DFT results

Formula & Symmetry & System & Method & Energy difference ΔE with respect to the unstrained lattice [meV per atom] & Average in-plane stress (tensile positive) [GPa] \\
\hline
Br6 Ir1 Li1 Rb2 & P$\bar{3}$m1 & ε$_{biax}$ = +1.2% in the (11$\bar{2}$0) plane & PET-OMat-S (machine-learned potential) & 0.538 & 0.213 \\